At the SevenNet-l3i5 (machine-learned potential) level, an isolated sheet of W3NbTeS3Se4 shows a mixing enthalpy ΔH_mix with respect to NbW3S4Se4 and NbW3Te4Se4 in the same 2D structure of 9.205 meV atom⁻¹.